Computed values

r2SCAN + T-matrix and Boltzmann transport run on 4H-SiC, Ti incorporated on the Si sublattice, 4H structure, k site of the Si sublattice, charge state 0, n_def = 1e20 cm⁻³ (remark: this method missed its lab check) finished: mean phonon-defect scattering rate from the force-constant change alone (2 THz) = 0.16 ns⁻¹, mean phonon-defect scattering rate from the force-constant change alone (3 THz) = 0.81 ns⁻¹, mean phonon-defect scattering rate from the force-constant change alone (4 THz) = 2.7 ns⁻¹, mean phonon-defect scattering rate from the force-constant change alone (6 THz) = 23 ns⁻¹, mean phonon-defect scattering rate from the force-constant change alone (8 THz) = 97 ns⁻¹, mean phonon-defect scattering rate from the force-constant change alone (12 THz) = 30 ns⁻¹